compound	space group	case	functional	remark	result	measured
gaseous [VH4]2	-	-	PBE0-D3(BJ)	a species has a lower, rearranged form	E_BS(M_S = 0) − E(S = 1) 46.6 kJ/mol	-
3C-silicon carbide	F-43m	Be dopant on a Si site (Be_Si), in its lowest form at each charge	hybrid DFT (HSE06)	the spin is unsure; not checked against measurements	trap level E_t − E_v (-1/0) 0.45 eV; pressure derivative of the (0/-1) level position above the valence-band maximum 1 meV/GPa; pressure coefficient of the energy separation from the (0/-1) level up to the CBM -3 meV/GPa	SiC (phase not stated): defect level above the valence band = 0.43 eV (for Be, acceptor, first of two levels, thermal activation energy at low concentration)